Simulation summary

anatase titania [I41/amd], +2% biaxial strain in the (001) plane
functional: r2SCAN
lowest Γ-point phonon frequency excluding acoustic modes (imaginary reported as negative): 88.71 1/cm

HfGeO4 [Cmmm]
functional: PBEsol
lowest Γ-point phonon frequency excluding acoustic modes (imaginary reported as negative): 132.1 1/cm